DFT results

LAK on r2SCAN geometries predicts that a Zn atom (bonded to 4 O at 1.93 to 2.12 Å) in amorphous InGaZnO4 (cooled at 270 K/ps) (defect-free, quenched sample 6) (remark: such values missed their lab check; a learned potential made the glass) has a nuclear quadrupole coupling constant C_Q of ⁶⁷Zn of 25.3 MHz.